First-principles data

We ran r²SCAN on monoclinic Cu$_{2}$Nb$_{2}$SeS$_{5}$ (Cm, monoclinic) and found that its mean Cu-site bond distance (CN = 2) is 2.279 Å. When monoclinic Ag$_{2}$CuS$_{2}$ (P2$_{1}$/c, monoclinic) is calculated with GGA-PBEsol, the mean Cu-site bond distance (CN = 2) is 2.280 Å.